Q: What does hybrid DFT (HSE06) give for Ru2SnPb3 (Fmm2)?
A: The longitudinal sound speed in the polycrystalline material is 3.814 km/s, the polycrystalline shear wave velocity is 2.036 km/s and the Debye temperature from elastic wave velocities is 246.1 K.

Q: What does DFT (PBEsol) give for cubic MgBe3Po4 (P-43m)?
A: The longitudinal sound speed in the polycrystalline material is 3.310 km/s, the polycrystalline shear wave velocity is 1.785 km/s and the Debye temperature from elastic wave velocities is 196.7 K.

Q: What does PET-OMat-S (machine-learned potential) give for cubic MnRhTe (F-43m)?
A: The longitudinal sound speed in the polycrystalline material is 4.306 km/s, the polycrystalline shear wave velocity is 2.010 km/s and the Debye temperature from elastic wave velocities is 250.0 K.

Task: estimate the SevenNet-l3i5+D3(BJ) (machine-learned potential) result for cubic MgScZrIr (F-43m).
Answer: longitudinal sound speed in the polycrystalline material 4.186 km/s, polycrystalline shear wave velocity 1.472 km/s and Debye temperature from elastic wave velocities 189.0 K

Q: What does DFT (PBEsol) give for orthorhombic Ca4ZnCu5Al2 (Amm2)?
A: The longitudinal sound speed in the polycrystalline material is 5.053 km/s, the polycrystalline shear wave velocity is 2.871 km/s and the Debye temperature from elastic wave velocities is 363.5 K.

Task: estimate the DFT (PBEsol) result for monoclinic Y2ScC (C2/c) (remark: doubtful: it relaxed to a cell whose proportions differ from the given one's by over 8%).
Answer: longitudinal sound speed in the polycrystalline material 5.035 km/s, polycrystalline shear wave velocity 2.909 km/s and Debye temperature from elastic wave velocities 340.0 K

Q: What does DFT (PBEsol) give for V6CrOs3Ru2 (Immm)?
A: The longitudinal sound speed in the polycrystalline material is 6.178 km/s, the polycrystalline shear wave velocity is 3.223 km/s and the Debye temperature from elastic wave velocities is 456.2 K.

Q: What does DFT (PBEsol) give for Zr8Al3In (Imm2)?
A: The longitudinal sound speed in the polycrystalline material is 5.386 km/s, the polycrystalline shear wave velocity is 2.942 km/s and the Debye temperature from elastic wave velocities is 357.7 K.

Task: estimate the DFT (PBEsol) result for monoclinic Mg4Zn2S4TeSe (Cm).
Answer: longitudinal sound speed in the polycrystalline material 5.008 km/s, polycrystalline shear wave velocity 2.417 km/s and Debye temperature from elastic wave velocities 282.7 K

Q: What does PET-MAD-S 1.6 (machine-learned potential) give for rock-salt CaSe (Fm-3m)?
A: The longitudinal sound speed in the polycrystalline material is 5.094 km/s, the polycrystalline shear wave velocity is 3.045 km/s and the Debye temperature from elastic wave velocities is 337.6 K.

Q: What does DFT (r2SCAN) give for rock-salt ScP (Fm-3m)?
A: The longitudinal sound speed in the polycrystalline material is 7.640 km/s, the polycrystalline shear wave velocity is 4.565 km/s and the Debye temperature from elastic wave velocities is 564.8 K.

Task: estimate the DFT (r2SCAN) result for cubic LiNbCoAl (F-43m).
Answer: longitudinal sound speed in the polycrystalline material 6.988 km/s, polycrystalline shear wave velocity 4.137 km/s and Debye temperature from elastic wave velocities 580.9 K

When CaGeO3 (perovskite, Pnma) is measured, the longitudinal speed of sound is 8.15 km/s (isotropic aggregate) and the transverse speed of sound is 4.59 km/s (isotropic aggregate value).
Q: What does rigid-ion Morse (force field) give for cubic CaGeO3 perovskite (Pm-3m)?
A: The longitudinal sound speed in the polycrystalline material is 8.668 km/s, the polycrystalline shear wave velocity is 4.955 km/s and the Debye temperature from elastic wave velocities is 748.1 K.

Task: estimate the PET-OMat-S+D3(BJ) (machine-learned potential) result for cubic Rb3RhH6 (Fm-3m).
Answer: longitudinal sound speed in the polycrystalline material 3.578 km/s, polycrystalline shear wave velocity 2.095 km/s and Debye temperature from elastic wave velocities 274.1 K

Q: What does hybrid DFT (HSE06) give for half-Heusler TiIrAs?
A: The longitudinal sound speed in the polycrystalline material is 5.359 km/s, the polycrystalline shear wave velocity is 2.708 km/s and the Debye temperature from elastic wave velocities is 352.3 K.

Task: estimate the DFT (PBEsol) result for tetragonal MnNi2Cu (I4/mmm).
Answer: longitudinal sound speed in the polycrystalline material 5.806 km/s, polycrystalline shear wave velocity 3.086 km/s and Debye temperature from elastic wave velocities 461.4 K

Q: What does DFT (r2SCAN) give for tetragonal Fe13CoIr2 (P4/mmm)?
A: The longitudinal sound speed in the polycrystalline material is 5.712 km/s, the polycrystalline shear wave velocity is 3.044 km/s and the Debye temperature from elastic wave velocities is 440.7 K.

Task: estimate the DFT (r2SCAN) result for zinc-blende BeTe.
Answer: longitudinal sound speed in the polycrystalline material 4.815 km/s, polycrystalline shear wave velocity 2.918 km/s and Debye temperature from elastic wave velocities 339.5 K

Q: What does DFT (PBEsol) give for trigonal ZrTiNb2Mn8 (P3m1)?
A: The longitudinal sound speed in the polycrystalline material is 6.303 km/s, the polycrystalline shear wave velocity is 2.736 km/s and the Debye temperature from elastic wave velocities is 393.0 K.

Q: What does vdW-DF2 give for TiFe2Si (Fm-3m)?
A: The longitudinal sound speed in the polycrystalline material is 7.550 km/s, the polycrystalline shear wave velocity is 4.418 km/s and the Debye temperature from elastic wave velocities is 635.5 K.

Q: What does PET-OMAD-S+D3(BJ) (machine-learned potential) give for InGa2Al3Sb4P2 (P1)?
A: The longitudinal sound speed in the polycrystalline material is 4.529 km/s, the polycrystalline shear wave velocity is 2.437 km/s and the Debye temperature from elastic wave velocities is 275.1 K.

Task: estimate the DFT (PBEsol) result for orthorhombic NbV2Ru6Zn3 (Immm).
Answer: longitudinal sound speed in the polycrystalline material 5.963 km/s, polycrystalline shear wave velocity 2.902 km/s and Debye temperature from elastic wave velocities 407.9 K

Task: estimate the DFT (PBEsol) result for orthorhombic Au4Li2Pd (Immm).
Answer: longitudinal sound speed in the polycrystalline material 3.454 km/s, polycrystalline shear wave velocity 1.604 km/s and Debye temperature from elastic wave velocities 215.5 K

Q: What does DFT (PBEsol) give for cubic Mg3Cd5Si4 (P-43m)?
A: The longitudinal sound speed in the polycrystalline material is 4.703 km/s, the polycrystalline shear wave velocity is 2.569 km/s and the Debye temperature from elastic wave velocities is 307.9 K.

Task: estimate the DFT (PBEsol) result for orthorhombic Ti2PdSiGe (Pmc2_1).
Answer: longitudinal sound speed in the polycrystalline material 6.499 km/s, polycrystalline shear wave velocity 3.710 km/s and Debye temperature from elastic wave velocities 498.4 K

Q: What does SG4 give for cubic HfS2 (Fd-3m)?
A: The longitudinal sound speed in the polycrystalline material is 3.786 km/s, the polycrystalline shear wave velocity is 2.277 km/s and the Debye temperature from elastic wave velocities is 267.7 K.

Q: What does SevenNet-0 (machine-learned potential) give for cubic HfNbMn2 (Fm-3m)?
A: The longitudinal sound speed in the polycrystalline material is 4.491 km/s, the polycrystalline shear wave velocity is 1.276 km/s and the Debye temperature from elastic wave velocities is 175.7 K.

Task: estimate the hybrid DFT (HSE06) result for Li2CaY3S6 (C2/m).
Answer: longitudinal sound speed in the polycrystalline material 5.757 km/s, polycrystalline shear wave velocity 3.408 km/s and Debye temperature from elastic wave velocities 408.2 K

Q: What does DFT (r2SCAN) give for B19 TiAu (Pmma)?
A: The longitudinal sound speed in the polycrystalline material is 4.204 km/s, the polycrystalline shear wave velocity is 2.054 km/s and the Debye temperature from elastic wave velocities is 267.9 K.

Task: estimate the DFT (PBEsol) result for cubic Hf6In2S (Fm-3m).
Answer: longitudinal sound speed in the polycrystalline material 3.980 km/s, polycrystalline shear wave velocity 2.091 km/s and Debye temperature from elastic wave velocities 252.5 K

Task: estimate the DFT (PBEsol) result for Mo5WSi2 (P-4m2).
Answer: longitudinal sound speed in the polycrystalline material 6.671 km/s, polycrystalline shear wave velocity 3.690 km/s and Debye temperature from elastic wave velocities 502.9 K

Task: estimate the DFT (PBEsol) result for orthorhombic CsRu2AsP (Cmcm).
Answer: longitudinal sound speed in the polycrystalline material 3.590 km/s, polycrystalline shear wave velocity 2.081 km/s and Debye temperature from elastic wave velocities 242.1 K